PBE run on orthorhombic ordered PtGe₀.₅Si₀.₅ (space group Pmma, #51) finished: lowest optical phonon at the zone centre (negative if imaginary) = 52.15 cm⁻¹
PBE run on monoclinic GeSi₂O₆ (space group C2, #5), neutral V_O defect (site 2 of 3), 36-atom cell finished: mean outward shift of the defect site's first shell of neighbours = -0.274 Å, largest shift of a host atom = 0.589 Å